Hf4Si3Ge (P2/m) by r2SCAN meta-GGA => energy of formation -0.46 eV/atom